DFT results

Calculations on a Ga atom (bonded to 4 O; 3.18 Å from the defect) at an O vacancy holding one H (charge -1; as H on metal; the missing O was bonded to 2 In, 1 Ga and 1 Zn; nearest metals Zn at 1.9 Å, Ga at 2.0 Å, In at 2.6 Å, In at 2.8 Å and Ga at 3.2 Å) in amorphous InGaZnO4 of low density (5.53 g/cm³) with DFT (r2SCAN) (remark: such values missed their lab check; a learned potential made the glass; metals trap two of the electrons, and in HSE06 such forms are almost never as stable as charge +1) yield a C_Q(⁷¹Ga) of -26.4 MHz and an electric-field-gradient (EFG) asymmetry η of 0.89.